Computed values

formula & symmetry & case & method & remark & result & experimental value \\
\hline
NbMoW$_2$S$_3$Se$_5$ & Pm & - & PBE+D3(BJ) & - & energy of formation -0.79 eV/atom & - \\
Te & P3121 & (0001) surface, 4.0 Å film & SCAN & - & surface energy 0.51 J/m2 & - \\
indium arsenide & - & thin film exposing the (110) face, ca. 11 Å thick & DFT (PBEsol) & - & ionization energy 4.88 eV & - \\
(010)-oriented CoNiGeSi surface & Pmc2$_1$ & 11.6 Å thick layer & r2SCAN meta-GGA & - & surface energy 2.28 J/m2 & - \\
(110)-oriented silica surface & I$\bar{4}$ & 6.3 Å thick layer & SevenNet-0 (machine-learned potential) & - & surface energy 1.59 J/m2 & SiO2 (amorphous): mean surface energy 0.26 J/m² (siloxane (Si-O-Si) surface) \\
TiAsCl & P3m1 & - & PET-MAD-S 1.6+D3(BJ) (machine-learned potential) & - & shear modulus (Hill average) 27.92 GPa; Young's modulus (Hill average) 67.82 GPa; elastic constant C11 111.2 GPa; elastic constant C12 29.30 GPa; elastic constant C13 10.14 GPa; elastic constant C33 58.66 GPa & - \\
ordered Cd$_{0.5}$Mg$_{0.5}$Te & P3m1 & - & DFT (PBEsol) & - & lattice constant a 4.573 Å; lattice constant c 7.460 Å; density 4.816 g/cm³; mean distance to the nearest neighbour 2.795 Å; shortest distance between two atoms 2.786 Å & - \\
rhombohedral tungsten disulfide & - & two-dimensional (2D) nanosheet, 1 layer thick & vdW-DF-cx & - & energy of formation -0.91 eV/atom & - \\
(001)-oriented rutile germanium dioxide surface & P4$_2$/mnm & 5.8 Å thick layer & DFT (PBE) & - & surface energy 1.02 J/m2 & - \\
BN & F-43m & (110) surface, 9.0 Å film & RPBE & - & ionization energy 6.52 eV & - \\
Zr3Se4Te2 & P3m1 & neutral Te vacancy (site 1 of 2), 36-atom cell & DFT-LDA & doubtful & density of states within about 0.4 eV of the Fermi level 0.338 states/eV per atom & - \\
KCO2 & Pbam & (010) surface, 16.6 Å film & DFT (PBE) & - & work function 3.90 eV & - \\
hcp hafnium & - & - & DFT (PBEsol) & - & density of states within about 0.2 eV of the Fermi level 0.821 states/eV per atom & - \\
CoPt2NiSi2 & R3m & (11-20) surface, 5.8 Å film & MACE-MPA-0 (machine-learned potential) & - & surface energy 1.65 J/m2 & - \\
HfTi$_3$Si$_2$Ge$_2$ & Fmmm & - & LDA (VWN) & doubtful: it includes the strain energy of another functional's geometry & energy of mixing from Ti2SiGe and Hf2SiGe in the Pmmm structure 19.02 meV/atom & - \\
ordered Sn$_{0.5}$Si$_{0.5}$O$_2$ & Pc & - & HSE06@PBE & - & calculated band gap 4.95 eV & - \\